| Formula | System | Theory | Remark | Result |
|---|---|---|---|---|
| bare NiAl(110) | surface Ni atom (bonded to 6 Al and 4 Ni, and to C of the adsorbate; level with the adsorbate-free surface's top heavy atom) beside reacted Mo(CO)6 (split into C5MoO5 (on Al and Ni) and CO (on Ni)), coverage 1.08 per nm² | RPBE ΔSCF on r²SCAN+rVV10 geometries | its lab check passed, but had no case like this; other products may be lower | Ni 2p3/2 binding energy (referenced to the Fermi level, calibrated to one measured line) 853.70 eV; Ni 2p3/2 binding energy shift relative to the substrate peak 0.83 eV |
| bare NiSi(010), in the setting Pnma, whose b is the shortest axis | surface Ni atom (bonded to 4 Si, and to Cl of the adsorbate; 0.1 Å above the adsorbate-free surface's top heavy atom) beside reacted Si2Cl6 (split into Cl4Si2 (on Ni and Si) and 2 × Cl (on Si)), coverage 0.89 per nm² | r²SCAN ΔSCF on r²SCAN+rVV10 geometries | its lab check passed, but had no case like this; the thin slab distorts; the surface is metastable, as it has a lower form; its calibration, in a metal, may not carry over; other products may be lower | Ni 2p3/2 binding energy (referenced to the Fermi level, calibrated to one measured line) 852.82 eV |